First-principles data

Compound; System; Functional; Remark; Reacting H-Cl distance at the transition state [Å]; Reacting Hf-O distance at the transition state [Å]; Reacting O-H distance at the transition state [Å]; Reacting Hf-Cl distance at the transition state [Å]
non-crystalline SiO2 with 4.1 surface OH groups per square nanometer; "reaction O-H* + HfCl4 → O-HfCl3* + HCl at a full inhibitor layer of (tert-butyl)(dimethylamino)dimethylsilane (bound by SiMe2(tBu)(NMe2) + H* → SiC6H15* + C2H7N; 2.1 per nm²), 1.45 nm² supercell"; r2SCAN+rVV10; "one patch of a glass that a learned potential made; the slab has a lower form"; 1.42; 2.11; 1.43; 2.71
Cu2O(100) with 5.6 bridging OH/nm² (model of native copper oxide); "reaction O-H* + HfCl4 → O-HfCl3* + HCl at a full inhibitor layer of 3-hexyne (bound by hexyne + H* → C6H11*; 2.8 per nm²), 1.43 nm² supercell"; r2SCAN+rVV10; an unconfirmed saddle; 1.43; 2.06; 1.47; 2.65
clean Cu(111); "reaction [C8H17O3P]H* + HfCl4 → [C8H17O3P]HfCl3* + HCl at a full inhibitor layer of octylphosphonic acid (bound by OctPO3H2 → PC8H18O3* + ½ H2; 5.4 per nm²), less one molecule per cell,, 1.48 nm² supercell"; r2SCAN+rVV10; the reference layer relaxed to a lower form; 1.33; 2.12; 1.76; 2.85